cubic Cu [#225], atomic I_ads on the (111) face, unreconstructed (557) slab with close-packed, square-faceted steps and 12.4 Å terraces, 1 I per 7.6 Å of step length, occupying a 3-fold hcp hollow at the step with 2 step-edge and 1 terrace Cu neighbors
functional: RPBE on rescaled PBEsol geometries
remark: not checked against measurements
energy relative to its best terrace site: -0.25 eV